Calculated properties

| Crystal | Space group | expt. | Method | Formation energy per atom [eV/atom] |
|---|---|---|---|---|
| Al3Ni2 | Cmmm | Al3Ni2 (P-3m1): formation enthalpy -282.42 kJ/mol (298 K) | SevenNet-l3i5 (machine-learned potential) | -0.58 |